DFT results

HSE06@PBE run on magnesium metasilicate, thin (100)-oriented layer, thickness ≈ 10 Å, indices referred to the ordered cell, Sn substituted for the outermost Si finished: ionization energy = 7.81 eV